First-principles data

alpha-Sn [Fd-3m] was studied in optB88-vdW, where its TO phonon at Γ equals 173 cm⁻¹ and its LO phonon at Γ equals 173 cm⁻¹. In experiments on Sn (Fd-3m), the zone-centre TO phonon is 5.973 THz (α (diamond)) and the zone-centre LO phonon is 200 cm⁻¹ (298 K, semiconducting form). Aurivillius-phase SrBi₂Nb₂O₉ [Cmc2₁] was studied in r²SCAN0 (remark: the highest polar mode's), where its TO phonon at Γ equals 929 cm⁻¹. Within r²SCAN-L, rock-salt PbSe [Fm-3m] is found to have a TO phonon at Γ of 28.4 cm⁻¹. Experimentally, it has a zone-centre TO phonon of 44 cm⁻¹ (300 K). Within RPBE, rock-salt RbF is found to have a TO phonon at Γ of 108 cm⁻¹. Measurements on it find a zone-centre TO phonon of 154 cm⁻¹ (table mostly at 300 K).